{"formula": "C1 N1 Ti2", "sg": "I41/amd", "case": "one F atom captured by the Ti monovacancy, F next to 5 Ti and 1 C, host C displaced off the lattice sites, including the vacancy's formation, F taken from HF with release of H2, removed Ti referred to the pure element", "xc": "PBEsol on rescaled r²SCAN geometries", "remark": "not checked against measurements", "solution energy (without zero-point energy) [eV]": 5.52, "solution energy (with zero-point energy from r2SCAN) [eV]": 5.46}
{"formula": "HCOOH* → CHOH* + O* step on an Ru(0001) slab with 1.3 chd per nm² already adsorbed", "case": "1.59 nm² cell, chd: 1,3-cyclohexadiene", "xc": "rev-vdW-DF2", "remark": "this method missed its lab check on clean surfaces' barriers; an adsorbed state may be short-lived; the search may have missed a lower arrangement of the layer", "reverse activation barrier from the separately adsorbed products [eV]": 1.30}
{"formula": "4H-SiC(0001), with one OH on each top Si atom", "case": "ordered monolayer of the silanetriol C4H12O3Si (O-H* + R-Si(OH)3 → O-Si(OH)2R* + H2O, R = butyl), 4.07 molecules per nm², 1 per cell", "xc": "rev-vdW-DF2", "remark": "this kind of calculation missed its lab check; on the hexagonally stacked one of this polytype's two terraces; such changes were mostly too negative; the silanes aren't cross-linked; the uncoated slab has two close forms, which differ in work function", "change in work function on coating (the step in the vacuum level, with no band bending) [eV]": 0.81}
{"formula": "a free-standing (001) film of 10 cation layers cut from rutile (P42/mnm) TiO2", "case": "2×2 cell, with 4 HF taken up on each face per 84 Å² cell", "xc": "r²SCAN+rVV10", "remark": "not checked against measurements", "surface stress along the cell's 9.17 Å edge (positive if tensile) [N/m]": -1.22, "surface stress perpendicular to the cell's 9.17 Å edge (positive if tensile) [N/m]": -0.89, "magnitude of the shear surface stress along the cell's 9.17 Å edge [N/m]": 0.04}
{"formula": "NH2 adsorbed on Ir(211) precovered with 1.6 (MeCp) per nm²", "case": "1.82 nm² cell", "xc": "rev-vdW-DF2", "shortest bond from adsorbate N to surface Ir [Å]": 2.09, "N-H bond length within the adsorbate [Å]": 1.02}
{"formula": "rutile-phase TiO2 containing 2 Al and 1 Mo in place of Ti atoms per 16 formula units", "case": "lowest arrangement found, stress-free, space group Cm", "xc": "DFT (PBEsol)", "remark": "not checked against measurements", "lowest zone-center optical phonon (48-atom cell, no LO-TO splitting) [cm-1]": 54, "highest zone-center optical phonon (48-atom cell, no LO-TO splitting) [cm-1]": 847}
{"formula": "amorphous Ga-Zn oxide (Ga:Zn = 1:2)", "case": "Ga atom (with a share of the trapped electrons; neighbours O at 1.93, 1.96 and 2.01 Å; nearest metal Zn at 2.57 Å; 1.7 Å from the defect) at an O vacancy holding one H (charge -1; as H on metal; the missing O was bonded to 1 Ga and 3 Zn; nearest metals Zn at 1.3 Å, Ga at 1.7 Å, Zn at 2.0 Å, Zn at 2.1 Å and Zn at 3.2 Å)", "xc": "LAK on r²SCAN geometries", "remark": "such values missed their lab check; a learned potential made the glass; it may ionize in a larger cell; metals trap two of the electrons, and in HSE06 such forms are almost never as stable as charge +1", "quadrupole coupling C_Q of ⁷¹Ga [MHz]": -29.4, "field-gradient asymmetry η": 0.39}
{"formula": "gallium vacancy near the interface of Al2O3 with the As-terminated (001) surface of In0.5Ga0.5As", "case": "2.4 Å into the In0.5Ga0.5As from interface 2, the lower As-terminated (001) face of In0.5Ga0.5As against Al2O3, at a site bonded to 4 As", "xc": "HISS", "remark": "one site in one model; the defect moves or rebonds away from this site; not converged with the cell's size; the same calculation in HSE06 missed its lab check", "transition level above valence band of In0.5Ga0.5As (+3/+1) [eV]": 0.15}